[rev-vdW-DF2] an adlayer of CN on Al-terminated γ-TiAl(110), 1.37 nm² cell (remark: not checked against measurements; the surface itself rearranges; at best metastable in rev-vdW-DF2; may be far too high, as forms that rebuild the surface were set aside): integral formation energy per adsorbate at 14.6 nm⁻² coverage, vs. CH4(g), NH3(g) and H2(g) = 1.55 eV
[DFT-HSE06] N vacancy in the interfacial region of pseudomorphic Al0.25Ga0.75N on GaN(0001), Al0.25Ga0.75N side of interface 1, which is the Ga-polar (0001) face of GaN, 6.1 Å in, 1 Al + 3 Ga nearest neighbours (remark: one site in one model; a metastable level; this method missed its lab check): thermodynamic charge-state transition energy (+2/+1) from the valence band top of Al0.25Ga0.75N = 0.61 eV, E_CBM(Al0.25Ga0.75N) − ε(+2/+1) = 3.10 eV
[ωB97M-V/C-PCM//B3LYP-D4] Si-N bond-breaking step in wet etching of hydrogen-rich nitride or polysilazane by water alone (cluster model SiH2(NH2)-NHSiH3), associative reaction in pure water with 3 more waters included explicitly (remark: this method missed its lab check; ωB97M-V's Si-N barriers are far below those from measured etch rates): largest free energy barrier at 25 °C measured from the reactants or any preceding minimum = 84.2 kJ mol⁻¹, log₁₀(k_TST/s⁻¹) per bond (pure H₂O, 25 °C) = -2.0
[r2SCAN+rVV10 + harmonic transition-state theory on rescaled rev-vdW-DF2 geometries and vibrations] outward nitrogen transport at the (110)-oriented tungsten surface, most weakly bound atom of a 5.3 atoms/nm² N adlayer (3 per cell), the rest remaining adsorbed, from its most stable site at a depth of 2.15–4.3 Å to its most stable subsurface site within 2.15 Å of the surface (remark: not checked against measurements): log₁₀ rate constant (s⁻¹) at 200 °C = -1.1, log₁₀ rate constant (s⁻¹) at 300 °C = 1.4, log₁₀ rate constant (s⁻¹) at 400 °C = 3.1
[r2SCAN on HSE06 geometries] IGZO in No. 10, point defect Os_Ga, Ga/Zn row ordering, q = +3, S = 1, near-Cs symmetry: N↑ − N↓ summed over all Ga atoms = 0.01 electrons, N↑ − N↓ summed over all In atoms = 0.01 electrons, N↑ − N↓ summed over all O atoms = 0.81 electrons, N↑ − N↓ summed over all Os atoms = 1.16 electrons, N↑ − N↓ summed over all Zn atoms = 0.01 electrons
[r2SCAN-D4//ωB97X-D3(BJ)] SiH3SiH2 + HBr abstraction channel of the gas-phase Br + Si2H6 reaction: enthalpy of reaction at 298 K = -9.9 kJ mol⁻¹
[CCSD(T)//ωB97X-D3(BJ)] the gas-phase ligand exchange SiH3N(CH3)2 + AlI3 → SiH2IN(CH3)2 + AlHI2 (remark: not checked against measurements): enthalpy of reaction at 298 K = 41.0 kJ mol⁻¹
[HSE06-D3(BJ)//r2SCAN+rVV10] hydroxylated m-ZrO2(-111), bridging OH coverage 4.5 nm⁻², reaction O-H* + Ru(EtCp)2 → O-Ru(EtCp)* + EtCpH (Ru(EtCp)2 = bis(ethylcyclopentadienyl)ruthenium) at a full inhibitor layer of butanethiol (bound by BuSH + OH* → C4H9S* + H2O; 3.0 per nm²), less one molecule per cell,, 1.33 nm² surface unit cell (remark: not checked against measurements; from a constrained structure, not a true saddle): apparent activation energy relative to the separated reactants = 1.55 eV, activation energy from the adsorbed state = 2.86 eV, shift of the transition-state energy by the inhibitor, inhibited less uninhibited surface, each at its best site = 0.77 eV
[PBE0-D3(BJ)//ωB97X-D3(BJ)] gaseous Mo(CNMe)⁻, quartet, anion of: (methyl isocyanide)molybdenum: relative electronic energy of the sextet (quartet = 0) = 0.09 eV
[ωB97M-V//ωB97X-D3(BJ)] gas-phase dissociative electron attachment e⁻ + SiI(NMe2)2 → SiI(NMe2)⁻ + NMe2 (remark: not checked against measurements): 0 K thermochemical threshold energy = 1.29 eV
[ωB97M(2)//PBE0-D3(BJ)] gas-phase reaction Sb(SMe)3 → Sb(SMe)2 + SMe (remark: not checked against measurements): bond dissociation energy at 298 K (as an enthalpy) = 242.0 kJ mol⁻¹
[DFT-r2SCAN] a-InGaZnO (In:Ga:Zn = 1:4:1), O atom (bonded to 1 Ga and 3 Zn at 1.89 to 2.12 Å), pristine structure from quench run 1 (remark: such values missed their lab check; a learned potential made the glass): ¹⁷O NMR quadrupolar coupling parameter C_Q = -1.87 MHz, EFG tensor asymmetry = 0.60
[DFT-PBEsol] amorphous phase of Ru65Al35, from a melt-quench simulation (remark: a learned potential made the glass): min. Al–Al NN distance = 2.47 Å, minimum Al–Ru interatomic distance = 2.38 Å, min. Ru–Ru NN distance = 2.36 Å
[binary-encounter-Bethe (BEB) theory on Hartree-Fock orbitals with an ωB97M-V threshold] gaseous SiCl2(thf), name: dichloro(tetrahydrofuran)silicon (remark: not checked against measurements): maximum total electron-impact ionization cross section = 20.3 Å², electron ionization (EI) cross-section peak energy = 73 eV
[ωB97M-V//ωB97X-D3(BJ)] dissociative ionization of gaseous SiFClI into SiFI + Cl⁺ + 2 e⁻ by electron impact (remark: not checked against measurements): 0 K thermochemical threshold energy = 15.71 eV
[optB88-vdW//rev-vdW-DF2] HCO adsorbed on Mo(110) precovered with 1.7 (CH3)3CN per nm², 1.75 nm² cell (remark: the same calculation in rev-vdW-DF2 missed its lab check on clean surfaces): formation energy relative to CH4(g), H2O(g) and H2(g) = 0.08 eV